Task: estimate the DD-RSH-CAM result for a manganese substitutional on gallium in ordered Ga₀.₂₅Al₀.₇₅P in No. 215 (an ordered alloy).
Answer: minimum Mn–P interatomic distance in charge state +1 2.45 Å, magnitude of the Mn displacement from its lattice site for defect charge +1 0.02 Å, minimum Mn–P interatomic distance in charge state 0 2.46 Å, magnitude of the Mn displacement from its lattice site for defect charge 0 0.00 Å, minimum Mn–P interatomic distance in charge state -1 2.48 Å and magnitude of the Mn displacement from its lattice site for defect charge -1 0.00 Å